DFT results

- AlEt3 adsorbed on a free monolayer of WSe2, molecular adsorbate, areal density 0.66 nm⁻²: ωB97M-V//r2SCAN+rVV10 (remark: not checked against measurements; counts from the monomer, though the vapour can be largely dimers) adsorption energy (negative if bound) -0.90 eV
- AlH2F(ads) on NiAl(110) with Al/Ni termination: rev-vdW-DF2 (remark: this method missed its lab check) adsorption energy (negative if bound) -2.00 eV, formation energy (against Al(s), HF(g) and H2(g)) -2.44 eV
- Ni(EtCp)2 adsorbed on α-cristobalite SiO2(101) with 4.9 single silanols per nm², molecular adsorbate, areal density 0.61 nm⁻²: ωB97M-V//r2SCAN+rVV10 (remark: the same calculation in r2SCAN+rVV10 missed its lab check) adsorption energy (negative if bound) -0.96 eV
- SiH3 adsorbed at the bare (0001) face of α-Al2O3, molecular adsorbate, areal density 0.73 nm⁻²: RPBE-D3//r2SCAN+rVV10 (remark: not checked against measurements; at best metastable, as a reacted form is lower in r2SCAN+rVV10) adsorption energy (negative if bound) -0.87 eV